| Compound | Symmetry | Functional | Remark | Bulk over shear modulus | Longitudinal sound speed [km/s] | Transverse sound speed [km/s] | Mean sound speed [km/s] | Debye temperature [K] | Minimum lattice thermal conductivity [W/(m K)] |
|---|---|---|---|---|---|---|---|---|---|
| monoclinic CuCr<sub>2</sub>O<sub>5</sub> (copper chromium oxide) | No. 15 | r²SCAN+U | - | 2.02 | 7.53 | 4.11 | 4.59 | 636 | 1.9 |
| monoclinic intermetallic AgZnGa<sub>2</sub> | No. 15 | DFT-r2SCAN | metallic, and in good metals electrons carry most of the heat | 4.81 | 3.39 | 1.37 | 1.55 | 180 | 0.52 |
| Sc3PdCu2Al3 | P-62m | DFT-r2SCAN | metallic, and in good metals electrons carry most of the heat | 2.36 | 5.89 | 3.06 | 3.43 | 397 | 1.0 |
| triclinic NiO<sub>24</sub>P<sub>6</sub>V<sub>5</sub> | No. 1 | r²SCAN+U | - | 3.37 | 7.59 | 3.50 | 3.94 | 515 | 1.6 |
| cubic intermetallic VFeRhGa | No. 216 | DFT-r2SCAN | metallic, and in good metals electrons carry most of the heat | 2.55 | 5.78 | 2.93 | 3.29 | 416 | 1.2 |
| La4RuCd | F-43m | DFT-r2SCAN | metallic, and in good metals electrons carry most of the heat | 3.24 | 3.13 | 1.46 | 1.65 | 158 | 0.35 |
| monoclinic CuFNaO<sub>4</sub>S | No. 15 | DFT-r2SCAN | - | 2.13 | 5.03 | 2.70 | 3.01 | 396 | 1.1 |
| Li2CdSiS4 | Pmn21 | DFT-r2SCAN | - | 2.34 | 4.94 | 2.58 | 2.89 | 313 | 0.75 |